Computed values

P3SbSn2Sr4 [Cm, No. 8]
functional: DFT (PBEsol)
ΔEf: -0.8 eV atom⁻¹

magnesium cadmium zinc telluride MgCdZn2Te4 [R3m, No. 160]
functional: r2SCAN+D3(BJ)-ATM
remark: doubtful: it includes the strain energy of another functional's geometry
ΔEf: -0.6 eV atom⁻¹

Ti3V2C5 [C2/m]
functional: r2SCAN+rVV10
ΔEf: -0.9 eV atom⁻¹

Bi2Ge2S5 [P-3m1, No. 164]
functional: TPSS
remark: doubtful: it includes the strain energy of another functional's geometry
ΔEf: -0.3 eV atom⁻¹